Calculations on Sc on Si's site in β-Si3N4 in P63/m (charge -1) with GGA-PBEsol (remark: its small supercell probably lowers the symmetry) yield a smallest eigenvalue of the on-site force-constant matrix of Sc of 19.0 eV/Å², an on-site force constant of Sc along the intermediate principal axis of 24.4 eV/Å² and an on-site force constant of Sc along the stiffest direction of 29.6 eV/Å².
With transition-state theory on rev-vdW-DF2//r2SCAN+rVV10, we obtain for the reaction O-H* + Hf(NMe2)4 → O-Hf(NMe2)3* + HNMe2 (Hf(NMe2)4 = tetrakis(dimethylamido)hafnium) on OH-terminated amorphous TiO2 (4.1 OH nm⁻²) (1.46 nm² cell, gas at 10 Pa) (remark: this method missed its lab check on sticking probabilities; one patch of a glass that a learned potential made) an Arrhenius activation energy referenced to the adsorbed state at 250 °C of 0.18 eV, a log10 of the first-order rate constant for reaction of the adsorbed species, in s⁻¹, at 250 °C of 13.0, a log10(k_rev/s⁻¹) at 250 °C of 3.5 and a log10 of the reactive sticking probability at 250 °C of 0.0.
With transition-state theory on HSE06-D3(BJ)//r2SCAN+rVV10, we obtain for the reaction O-H* + Hf(MeCp)2Me2 → O-Hf(MeCp)Me2* + MeCpH (Hf(MeCp)2Me2 = dimethylbis(methylcyclopentadienyl)hafnium) at a full inhibitor layer of bis(dimethylamino)dimethylsilane (bound by SiMe2(NMe2)2 + H* → SiC4H12N* + C2H7N; 1.7 per nm²) on OH-terminated amorphous HfO2 (6.7 OH nm⁻²) (1.19 nm² cell, gas at 10 Pa) (remark: not checked against measurements; a higher saddle may lie on the way; a surface atom is drawn up, over an unknown barrier; an unconfirmed saddle; crowded by its periodic images; one patch of a glass that a learned potential made; with estimated vibrations) a log10 of the first-order rate constant for reaction of the adsorbed species, in s⁻¹, at 250 °C of -20.2.
Calculations on the Ga(CH5N)H3 crystal (CH5N: SMILES CN) (molecular crystal, space group C2/c, 4 formula units per primitive cell) with rev-vdW-DF2 (remark: this method missed its lab check on differences between like compounds; this functional's sublimation energies depend on the pseudopotentials) yield a static-lattice sublimation energy of 79.3 kJ mol⁻¹, an enthalpy of sublimation at 298 K of 74.1 kJ mol⁻¹, a cohesive energy of the crystal relative to unrelaxed molecules of 88.4 kJ mol⁻¹ and a negative of the monomer deformation energy in the crystal (−E_def) of -9.1 kJ mol⁻¹.